formula & system & theory & remark & ¹⁷O isotropic hfcc [MHz] & principal ¹⁷O hyperfine coupling constant of smallest magnitude [MHz] & ¹⁷O hyperfine principal value (intermediate in magnitude) [MHz] & largest-magnitude principal value of the ¹⁷O hyperfine tensor [MHz] \\
\hline
amorphous InGaZnO4 of low density (5.53 g/cm³) & O atom (neighbours Ga at 1.81 Å (which has 4 O), Zn at 1.95 Å (4 O), In at 2.12 Å (4 O); 4.93 Å from the defect) at an O vacancy holding one H (charge 0; as H on metal; the missing O was bonded to 1 In, 1 Ga and 1 Zn; nearest metals Zn at 1.8 Å, In at 2.4 Å, Ga at 2.8 Å, In at 3.2 Å and Zn at 3.4 Å) & HSE06 on r2SCAN geometries & not checked against measurements; a learned potential made the glass; it may ionize in a larger cell; this form is never the stable one in HSE06 & -99.0 & -84.0 & -84.0 & -130 \\